First-principles data

RbRhS2 (space group R3m), on the lattice of CsRhS2
functional: r2SCAN meta-GGA
elastic stiffness c33: 82.82 GPa
elastic stiffness c44: 22.06 GPa
νH: 0.248
polycrystalline longitudinal elastic wave velocity vl: 4.483 km s⁻¹
transverse sound velocity vt of the polycrystalline aggregate: 2.595 km s⁻¹
θD from the mean sound velocity: 303.6 K

TaCo₂Al₅ (space group #139)
functional: r2SCAN meta-GGA
elastic stiffness c33: 268.5 GPa
elastic stiffness c44: 124.3 GPa
νH: 0.208
polycrystalline longitudinal elastic wave velocity vl: 6.900 km s⁻¹
transverse sound velocity vt of the polycrystalline aggregate: 4.191 km s⁻¹
θD from the mean sound velocity: 579.2 K

Ba₅Mg₆ (space group #187)
functional: HSE06 hybrid DFT
elastic stiffness c33: 35.60 GPa
elastic stiffness c44: 6.13 GPa
νH: 0.281
polycrystalline longitudinal elastic wave velocity vl: 3.007 km s⁻¹
transverse sound velocity vt of the polycrystalline aggregate: 1.660 km s⁻¹
θD from the mean sound velocity: 159.8 K

FeAlGe (space group #129)
functional: r2SCAN meta-GGA
elastic stiffness c33: 309.6 GPa
elastic stiffness c44: 73.55 GPa
νH: 0.246
polycrystalline longitudinal elastic wave velocity vl: 6.568 km s⁻¹
transverse sound velocity vt of the polycrystalline aggregate: 3.813 km s⁻¹
θD from the mean sound velocity: 521.6 K

Nb3In (space group P4/mmm)
functional: vdW-DF2
elastic stiffness c33: 141.8 GPa
elastic stiffness c44: 57.30 GPa
νH: 0.321
polycrystalline longitudinal elastic wave velocity vl: 4.777 km s⁻¹
transverse sound velocity vt of the polycrystalline aggregate: 2.452 km s⁻¹
θD from the mean sound velocity: 299.6 K

ordered LiVSe₁.₅S₀.₅ (space group #156)
functional: r2SCAN meta-GGA
elastic stiffness c33: 123.4 GPa
elastic stiffness c44: 44.06 GPa
νH: 0.211
polycrystalline longitudinal elastic wave velocity vl: 5.395 km s⁻¹
transverse sound velocity vt of the polycrystalline aggregate: 3.266 km s⁻¹
θD from the mean sound velocity: 423.0 K

Yb₆O₆SeS₂ (space group #162)
functional: DFT (PBEsol)
elastic stiffness c33: 231.7 GPa
elastic stiffness c44: 89.26 GPa
νH: 0.266
polycrystalline longitudinal elastic wave velocity vl: 5.085 km s⁻¹
transverse sound velocity vt of the polycrystalline aggregate: 2.871 km s⁻¹
θD from the mean sound velocity: 382.8 K

ordered Hf₀.₅Zr₀.₅Zn₆In (space group #139)
functional: r2SCAN meta-GGA
elastic stiffness c33: 100.6 GPa
elastic stiffness c44: 19.96 GPa
νH: 0.347
polycrystalline longitudinal elastic wave velocity vl: 3.935 km s⁻¹
transverse sound velocity vt of the polycrystalline aggregate: 1.906 km s⁻¹
θD from the mean sound velocity: 250.0 K

CSe₂ (space group #136)
functional: vdW-DF-cx
elastic stiffness c33: 6.09 GPa
elastic stiffness c44: 2.66 GPa
νH: 0.308

Al₃B₃Sb₄As₂ (space group #156)
functional: r2SCAN meta-GGA
elastic stiffness c33: 187.9 GPa
elastic stiffness c44: 41.02 GPa
νH: 0.244
estimated Vickers hardness (empirical correlation): 7.017 GPa
polycrystalline longitudinal elastic wave velocity vl: 5.370 km s⁻¹
transverse sound velocity vt of the polycrystalline aggregate: 3.126 km s⁻¹

ordered Zr₀.₅Ti₀.₅PdSi (space group #160)
functional: DFT (PBEsol)
elastic stiffness c33: 260.8 GPa
elastic stiffness c44: 53.45 GPa
νH: 0.326
polycrystalline longitudinal elastic wave velocity vl: 6.037 km s⁻¹
transverse sound velocity vt of the polycrystalline aggregate: 3.069 km s⁻¹
θD from the mean sound velocity: 395.5 K

Ta₃Ru₄Zn (space group #166)
functional: DFT (PBEsol)
elastic stiffness c33: 419.4 GPa
elastic stiffness c44: 94.82 GPa
νH: 0.326
polycrystalline longitudinal elastic wave velocity vl: 5.327 km s⁻¹
transverse sound velocity vt of the polycrystalline aggregate: 2.709 km s⁻¹
θD from the mean sound velocity: 367.6 K

GeSnO₃ (space group #160)
functional: r2SCAN meta-GGA
elastic stiffness c33: 149.4 GPa
elastic stiffness c44: 49.19 GPa
νH: 0.304
polycrystalline longitudinal elastic wave velocity vl: 5.820 km s⁻¹
transverse sound velocity vt of the polycrystalline aggregate: 3.089 km s⁻¹
θD from the mean sound velocity: 429.6 K

ordered PtNiGe₀.₅Si₀.₅ (space group #99)
functional: r2SCAN meta-GGA
elastic stiffness c33: 367.7 GPa
elastic stiffness c44: 53.31 GPa
νH: 0.366
polycrystalline longitudinal elastic wave velocity vl: 4.823 km s⁻¹
transverse sound velocity vt of the polycrystalline aggregate: 2.219 km s⁻¹
θD from the mean sound velocity: 315.7 K

MoWB (space group #127)
functional: r2SCAN meta-GGA
elastic stiffness c33: 511.6 GPa
elastic stiffness c44: 162.3 GPa
νH: 0.283
polycrystalline longitudinal elastic wave velocity vl: 6.419 km s⁻¹
transverse sound velocity vt of the polycrystalline aggregate: 3.533 km s⁻¹
θD from the mean sound velocity: 509.1 K

LaNiGa₅ (space group #123)
functional: r2SCAN meta-GGA
elastic stiffness c33: 159.6 GPa
elastic stiffness c44: 36.67 GPa
νH: 0.251
polycrystalline longitudinal elastic wave velocity vl: 4.566 km s⁻¹
transverse sound velocity vt of the polycrystalline aggregate: 2.634 km s⁻¹
θD from the mean sound velocity: 327.9 K